Calculated properties

| Formula | Symmetry | Case | Method | Remark | Result | experiment |
|---|---|---|---|---|---|---|
| PtIrRaSe5O | P1 | - | r2SCAN meta-GGA | - | volume per atom 25.8 Å^3/atom | - |
| (010) CrLaOSe2 surface | C2/m | 5.8 Å thick film | r2SCAN meta-GGA | - | mean NN distance 2.287 Å; film thickness measured between the outermost atomic centers 4.465 Å; smallest interatomic separation 1.962 Å | - |
| CoNb3Sb | P21/m | - | GGA-PBEsol | - | volume per atom 17.4 Å^3/atom | - |
| SnZn4Sc3Si | P-6 | - | GGA-PBEsol | - | volume per atom 17.2 Å^3/atom | - |
| (101) Rh4Fe surface | I4/mmm | 7.9 Å thick film | r2SCAN meta-GGA | not the ground state; doubtful | electron work function 4.43 eV | - |
| (100) InNb8 surface | I4/mmm | 4.9 Å thick film | r2SCAN meta-GGA | - | electron work function 3.56 eV | - |
| Cr3Cu2SbSe8 | R-3m | - | DFT-LDA | - | density of states within about 0.4 eV of the Fermi energy 0.381 states/eV per atom; spin polarisation near the Fermi level 40.03 %; maximum local spin moment 3.056 Bohr magnetons | - |
| Cs2NH5 | Cm | - | PET-MAD-S 1.6 (machine-learned potential) | - | Voigt–Reuss–Hill shear modulus 4.11 GPa; E_Hill 10.62 GPa; Poisson's ratio from the Hill-averaged bulk and shear moduli 0.293; polycrystalline longitudinal sound velocity 2.196 km/s; vt (polycrystal) 1.187 km/s; Debye temperature from elastic constants 144.6 K | - |
| Ga3In5As4Sb4 | P1 | - | r2SCANh+SOC | - | calculated HOMO-LUMO gap 0.118 eV | - |
| ThN | - | (001) film, approximately 13 Å thick, with Zr on the outermost Th sites | PBEsol+SOC | - | calculated Eg 0.00 eV | - |
| In4Ba4As3P | Pm | - | SevenNet-0 (machine-learned potential) | - | Voigt–Reuss–Hill shear modulus 11.62 GPa; E_Hill 30.74 GPa; Γ-point frequency of the computational cell's topmost phonon branch 182.8 1/cm; mixing energy relative to BaInP and BaInAs in the Pnma structure 1.123 meV per atom; Poisson's ratio from the Hill-averaged bulk and shear moduli 0.323; polycrystalline longitudinal sound velocity 2.893 km/s | - |
| NbCrPt14 | P-1 | - | HSE06 hybrid DFT | doubtful: it includes the strain energy of another functional's geometry | formation energy from the elements -0.33 eV atom⁻¹ | - |
| NiCoLa2N | P4/mmm | neutral Ni vacancy defect, 30 atoms per supercell | GGA-PBEsol | - | density of states within about 0.4 eV of the Fermi energy 0.668 states/eV per atom | - |
| AgCu | P4/nmm | (100) surface, 8.5 Å film | r2SCAN+SOC | doubtful: it includes the strain energy of another functional's geometry | surface formation energy 1.33 J m⁻² | - |
| 1T-SnS2 | - | - | B3PW91 | - | calculated largest eigenvalue gap in the neighborhood of the Fermi level 2.611 eV; calculated HOMO-LUMO gap 2.611 eV | band gap 2.3 eV (hexagonal) |
| ScCoP | P31m | neutral Co vacancy, 27-atom cell | WC | - | density of states within about 0.4 eV of the Fermi energy 0.577 states/eV per atom; spin polarisation near the Fermi level -3.46 % | - |